Formula	System	Functional	Remark	Optical dielectric constant along the a axis	b-axis optical permittivity	cc component of the high-frequency dielectric tensor ε_∞
TiO2 (anatase, 8 f.u.) with 2 of the Ti sites occupied by Gd and 1 of the O sites vacant	energetically preferred among sampled configurations, mechanically free, P1 structure, axes a ≤ b of the anatase parent cell	PBEsol	the same calculation in PBEsol on the r2SCAN+rVV10 structure missed its lab check; the anatase cell is probably only metastable; the anatase cell is partly reconstructed	5.59	5.21	5.43
rutile-type TiO2 with 2 substitutional Al on the Ti sublattice and 1 vacancy on the O sublattice per 16-formula-unit cell	lowest-energy config. found, stress = 0, SG Cm, ideal rutile axes, a ≤ b	PBEsol	the same calculation in PBEsol on the r2SCAN+rVV10 structure missed its lab check	6.16	6.16	7.56
rutile TiO2 with 2 Al for Ti and 1 O vacancy in 8 formula units	lowest arrangement found, (101) film at -2% biaxial strain, space group P1, the ideal rutile cell's axes	LDA	the same calculation in PBEsol on the r2SCAN+rVV10 structure missed its lab check	5.76	5.71	6.56
Ti-substituted SrTiO3 perovskite (1 Ti replacing Sr, 1 Sr vacancy, 8-f.u. cell)	most stable configuration found, fully relaxed, P1 symmetry, pseudocubic a ≤ b ≤ c	PBEsol	the same calculation in PBEsol on the r2SCAN+rVV10 structure missed its lab check; functionals give different space groups	5.87	5.97	5.30